At the rev-vdW-DF2 level, adsorbed SiCl4 on the Si-terminated (111) surface of CoSi2 at a preadsorbed Si coverage of 16.1 atoms nm⁻² (A = 1.12 nm²) shows a net QTAIM charge on the adsorbate of -0.05 e, an adsorbate-induced work function change of -0.11 eV and a highest adsorbate normal-mode frequency (harmonic approximation) of 592 cm⁻¹. According to r2SCAN meta-GGA, InAlP2:S (space group P-4m2) with S substituting 3.12% of P, [S_P] = 6.8×10²⁰ cm⁻³ (ordered alloy, neutral dopants in a periodic supercell, undoped r2SCAN lattice parameters, without SOC) (remark: not checked against measurements) has a number of free electrons per dopant atom of 1. At the r²SCAN+rVV10 level, the band of the rock of CH3 bonded to C (mixed with the rock of CH2 bonded to C and N; the lower in wavenumber of 2 such; 2 modes per cell) at the reacting site after the step N-H* + Hf(NEtMe)4 → N-Hf(NEtMe)3* + HNEtMe on β-Si3N4(0001) with 6.0 NH2 and 6.0 NH per nm² (1.5 nm² cell) (remark: the product may have lower forms) shows a contribution of the assigned motion to the band of 44 %. According to ωB97M-V//r²SCAN+rVV10, the etch step *TiCl + HCl(g) → *TiCl-Cl + H (on 1 O) (HCl splitting its H-Cl bond; once the site has reacted with 1 HCl) on bare anatase TiO2(001) (cell area 1.28 nm²) (remark: not checked against measurements; a barrierless path may exist; a higher saddle may lie on the way; other bonds change too; the product isn't quite the equation's; the saddle covers only a later part of the step; the saddle covers only part of the step; the surface is metastable, as it has a lower form) has an Eb,rev of 0.81 eV. At the r²SCAN+rVV10 level, a 6-atom Mo cluster on bare IrO2(110) (remark: the thin slab distorts; this method missed its lab check; reactions weren't searched for, so a lower one may exist) shows an energy of the surface-bond-breaking configuration relative to the lowest-energy intact configuration of -1.63 eV. According to r²SCAN+rVV10, an N atom (bonded to 2 C and Si, and to Zr of the surface) of intact adsorbed SiH2(NEt2)2 on ZrO2(-111) (monoclinic, hydroxylated, bridging OH at 4.5 nm⁻²) (0.75 nm⁻² coverage) (remark: a bond of the surface opens) has a minimum bond distance r_min(N–C) of 1.48 Å, a d_max(N–C) of 1.49 Å, a nitrogen–silicon bond length of 1.80 Å, an interatomic distance of the N-Zr bond (adsorbate to substrate) of 2.58 Å and a vertical distance above the highest heavy atom of the adsorbate-free surface of 1.0 Å. According to RPBE//r²SCAN+rVV10, the removal of one surface atom as VCl(g) on initially bare VN(100), after replacing 1.5 N per nm² by 3 Cl each (0.67 nm² cell) (remark: not checked against measurements; an upper bound; its electronic state is in doubt) has a removal energy of the most easily removed site found, with surface species providing any ligands of 4.91 eV. At the r²SCAN+rVV10 level, a T-phase (P42/nmc) HfO2 (101) film with 6 layers of metal ions and vacuum on both sides (indices based on a 3.6 × 3.6 × 5.2 Å cell, adsorbate-free, 1 Zr on the Hf sublattice per 45 Å² cell, dopants in the second cation plane from the surface) (remark: not checked against measurements; the doped film is only metastable) shows an average bond-vector distortion on doping, cation layer 1 counted from the dopant side of 0.01 Å, an average bond-vector distortion on doping, cation layer 2 counted from the dopant side of 0.01 Å, an average bond-vector distortion on doping, cation layer 3 counted from the dopant side of 0.01 Å, an average bond-vector distortion on doping, cation layer 4 counted from the dopant side of 0.01 Å, an average bond-vector distortion on doping, cation layer 5 counted from the dopant side of 0.01 Å and an average bond-vector distortion on doping, cation layer 6 counted from the dopant side of 0.01 Å.